Computed values

Formula  Case  Functional  Remark  Result
B_Si at the (211) twin boundary in C11b WSi2  Si substitutional site, 2.5 Å off the boundary plane, 1 solute/0.85 nm²  r2SCAN  not checked against measurements  segregation energy from a substitutional site in bulk WSi2 (negative if bound) 0.04 eV
Si substituting for W at the tetragonal WSi2(110)/Ti-terminated TiN(111) coincidence interface  interface area per antisite atom 0.71 nm², commensurate at 4:9 surface cells, 0.2° twist, TiN strains 1.2% / 0.4%  PBEsol  not checked against measurements; an idealized interface, with no sites tried inside the TiN  segregation energy from a substitutional site in bulk WSi2 (negative if bound) (most stable site) -3.75 eV